When the reaction Al-O + HF → Al-F + H-O of one molecule with one Al-O bond in a-Al₂SiO₅ (in the reaction product formed at one typical 1.8 Å bond, where the attacked Al had 4 O ligands and the departing O bound 3 Al at 123° and 127° to that bond) is calculated with r2SCAN+rVV10 (remark: a learned potential made the glass; other bonds change too; the molecule falls apart with no barrier; the attacked bond doesn't fully break), the Bader charge on the attacked Al atom is 2.53 e, the q_Bader(leaving O) is -1.56 e, the partial charge (Bader) on the molecule's F is -0.90 e and the Bader charge on the transferred H atom is 0.66 e.